Calculated properties

Task: estimate the r2SCAN+SOC result for tetragonal MgMnRu2 (space group P4/mmm, tetragonal).
Answer: magnetic anisotropy constant K 1.48 MJ/m³

Task: estimate the r²SCAN result for ZnS2O7 (space group P-1) (at 300 K).
Answer: percent 4-phonon contribution to τ⁻¹ of heat-carrying phonons 9 and Wigner coherence term as a percentage of total κL 15

Q: What does HSE06+SOC give for rhombohedral diantimony trisulfide (space group R-3m, rhombohedral)?
A: The carrier concentration n = p in the undoped material at 300 K is 1e+13 cm⁻³.

Q: What does r2SCAN+U+rVV10 give for Au2VBr6 (space group C2/c)?
A: The principal EFG component Vzz at the Au site is -28.6 ×10²¹ V/m², the EFG asymmetry (Au) is 0.34, the Au quadrupolar coupling magnitude is 378 MHz and the highest pure quadrupole resonance frequency of gold is 193 MHz.

Task: estimate the r²SCAN result for Na4OsN3 (space group Cc).
Answer: principal EFG component Vzz at the Os site 39.9 ×10²¹ V/m², EFG asymmetry (Os) 0.29, Os quadrupolar coupling magnitude 831 MHz and highest pure quadrupole resonance frequency of osmium 421 MHz

Task: estimate the r²SCAN result for the 193Ir Mössbauer spectrum of monoclinic Zr4Mn3Ir (space group P2/m, monoclinic).
Answer: nuclear quadrupole splitting of Ir 0.56 mm/s, principal EFG component Vzz at the Ir site 3.48 ×10²¹ V/m² and EFG asymmetry (Ir) 0.53

Q: What does r²SCAN give for monoclinic SrIrZn3 (space group C2/m, monoclinic)?
A: The Ir quadrupolar coupling magnitude is 124 MHz and the highest pure quadrupole resonance frequency of iridium is 64.9 MHz.

Q: What does r2SCAN+rVV10 give for rhombohedral Rb3CaCe3S8 (space group R-3m, rhombohedral)?
A: The DOS-weighted average of E − EF over occupied S 3p states is -2.26 eV.

Q: What does r2SCAN with HSE06 band edges give for Ni on Li's site in LiAlSi2O6 (space group C2/c) (remark: further charges may be stable)?
A: The charge-state transition level (+2/+1) referenced to the VBM is 0.36 eV.

Task: estimate the r²SCAN result for tetragonal Ta2Co2In (space group P4/mbm, tetragonal).
Answer: Weiss temperature θW -255 K

Task: estimate the r2SCAN+rVV10 with HSE06 band edges result for TaN(10-10) [P-62m] deposited on tetragonal SnO2(100) (remark: this method failed a lab check: a barrier's change between two metals on one substrate).
Answer: electron Schottky barrier -0.59 eV and hole Schottky barrier 3.45 eV

Task: estimate the r2SCAN+SOC result for hexagonal Zr3Co2NiAl3 (space group P-62m, hexagonal).
Answer: local orbital moment on Co for spin quantisation along the c axis 0.038 Bohr magnetons

Q: What does r2SCAN+rVV10 give for the 197Au Mössbauer spectrum of orthorhombic AuAsTe (space group Pca21, orthorhombic)?
A: The nuclear quadrupole splitting of Au is 2.71 mm/s, the principal EFG component Vzz at the Au site is 25.5 ×10²¹ V/m² and the EFG asymmetry (Au) is 0.06.

Task: estimate the r²SCAN result for the 193Ir Mössbauer spectrum of monoclinic Ti4IrIn (space group C2/m, monoclinic).
Answer: nuclear quadrupole splitting of Ir -2.64 mm/s, principal EFG component Vzz at the Ir site -16.7 ×10²¹ V/m² and EFG asymmetry (Ir) 0.38

Q: What does HSE06+SOC give for tetragonal Ba3BN3 (space group P4/mmm, tetragonal)?
A: The thermopower S (undoped, T = 600 K) is -354 μV K⁻¹.

Task: estimate the r²SCAN result for orthorhombic Cr3IrB3 (space group Cmcm, orthorhombic).
Answer: principal EFG component Vzz at the Ir site 27.0 ×10²¹ V/m², EFG asymmetry (Ir) 0.63, Ir quadrupolar coupling magnitude 532 MHz and highest pure quadrupole resonance frequency of iridium 283 MHz